Simulation summary

compound  space group  theory  nearest neighbours (Ru–O) [Å]  nearest neighbours (Pt–O) [Å]  nearest neighbours (Ba–O) [Å]  nearest neighbours (Ba–Cl) [Å]
Ba6Cl2O12PtRu2  P-3m1, trigonal  DFT-r2SCAN  1.87  2.02  2.54  3.16